Computed values

formula  system  theory  remark  result
detachment of CO from surface-bound Mo(CO), with both CO and Mo staying adsorbed, on Mo(321)  -  rev-vdW-DF2  this method puts whole depositions too far uphill  ΔE of reaction with adsorbates at infinite separation 0.22 eV
elementary step CH₂CCHCH* + O* → CH₂CCHC* + OH* on Ir(111)  -  optB88-vdW//rev-vdW-DF2  not checked against measurements  ΔE of reaction with adsorbates at infinite separation 0.29 eV
bare Ru(0001)  reaction [C5H6O2]H* + Hf(NMe2)4 → [C5H6O2]Hf(NMe2)3* + HNMe2 (Hf(NMe2)4 = tetrakis(dimethylamido)hafnium) at a full inhibitor layer of acetylacetone (enol) (bound by Hacac → C5H7O2* + ½ H2; 2.5 per nm²), less one molecule per cell,, 1.57 nm² cell  rev-vdW-DF2//r2SCAN+rVV10  not checked against measurements; the separated products may be too high  ΔE, separated reactants → separated products -1.38 eV
OH-terminated amorphous HfO₂ (6.7 OH nm⁻²)  reaction O-H* + HfCp2Cl2 → O-Hf(C5H5)Cl2* + CpH (HfCp2Cl2 = dichlorobis(cyclopentadienyl)hafnium), lateral cell area: 1.19 nm²  ωB97M-V//r2SCAN+rVV10  not checked against measurements; one patch of a glass that a learned potential made  energy change of reaction from isolated reactants to adsorbed products -1.84 eV; ΔE, separated reactants → separated products -1.41 eV; ΔE_des (gaseous product) 0.42 eV
CCCC* → 2 C2* on Si-terminated CoSi₂(111)  -  r2SCAN+rVV10//rev-vdW-DF2  not checked against measurements; the surface itself rearranges  ΔE of reaction with adsorbates at infinite separation 0.26 eV
surface reaction NH₂(ads) + O(ads) → NH(ads) + OH(ads) on Co/Si-terminated CoSi(100)  -  r2SCAN+rVV10//rev-vdW-DF2  not checked against measurements; the energy of spin polarization is rev-vdW-DF2's; the slab's lower magnetic state isn't used  ΔE of reaction with adsorbates at infinite separation 0.42 eV
Si(100)-(2×1) with two H per dimer, one on each dimer atom  reaction GeCl4 → GeCl3* + Cl*, lateral cell area: 1.18 nm²  HSE06-D3(BJ)//r2SCAN+rVV10  not checked against measurements  energy change of reaction from isolated reactants to adsorbed products -1.07 eV
bilayer-stepped 4H-SiC(0001̄), otherwise H-saturated  reaction SiCl2(g) → SiCl2* (addition to dangling bonds; the Si atom bridges the two sites) at an atom of a step's edge and a top atom bonded to it (bare Si and bare C), 2.62 nm² slab cell  rev-vdW-DF2//r2SCAN+rVV10  not checked against measurements  reaction energy relative to the separated reactants -2.21 eV
elementary step CHCC* + * → CH* + C2* on Al-terminated RuAl(100)  -  RPBE//rev-vdW-DF2  not checked against measurements  ΔE of reaction with adsorbates at infinite separation 1.07 eV
OH-terminated amorphous Al₂O₃ (7.2 OH nm⁻²)  reaction O-[C4H12NSi]* + MoOCl4 → O-MoOCl3* + [C4H12NSi]Cl at a full inhibitor layer of bis(dimethylamino)dimethylsilane (bound by SiMe2(NMe2)2 + H* → SiC4H12N* + C2H7N; 1.8 per nm²), less one molecule per cell,, lateral cell area: 1.11 nm²  optB88-vdW//r2SCAN+rVV10  not checked against measurements; one patch of a glass that a learned potential made; other bonds change too; the slab has a lower form  energy change of reaction from isolated reactants to adsorbed products -1.13 eV; ΔE, separated reactants → separated products -0.15 eV
reaction Al(hfac)(CH3)* → Al(hfac)* + CH3* on Al-terminated θ-CuAl2(001)  hfac: hexafluoroacetylacetonate  r2SCAN+rVV10//rev-vdW-DF2  this method puts whole depositions too far uphill  ΔE of reaction with adsorbates at infinite separation 0.92 eV
reaction Ru(CH3C(O)CC(CH3)O)(acac)(CO)2* → Ru(acac)(CO)2* + CH3C(O)CC(CH3)O* on Ru/Si-terminated CsCl-type RuSi(110)  acac: acetylacetonate  optB88-vdW//rev-vdW-DF2  this method puts whole depositions too far uphill  ΔE of reaction with adsorbates at infinite separation -1.00 eV